Computed values

formula	symmetry	method	average volume per atom [A^3/atom]
Sn2BO3Cl	P321, trigonal	LAK	19.0
RhCu5	Pm	r2SCAN	12.0
Cu2Al2S2TeSe	Pm, monoclinic	r2SCAN	21.3
MgZn3Se2Te2	Pmm2, orthorhombic	SevenNet-l3i5 (machine-learned potential)	27.5
Y2ZnGe	C2/m, monoclinic	r2SCAN+D3(BJ)	21.9
Sc5AsTe5	C2/m, monoclinic	PBEsol	25.2
NiPtBi2	P-3m1, trigonal	PET-OMat-S (machine-learned potential)	21.7
ordered Zn0.5Hg0.5Se	Cm, monoclinic	PBEsol+D3	24.6
YB6	Pm-3m, cubic	PBEsol	9.7
CdHgSe2	Cm	PBEsol	28.6
SrInGaO4	Imma	HSE06	13.7
Tl2ZrF6	P-3m1, trigonal	PET-OMAD-S (machine-learned potential)	17.2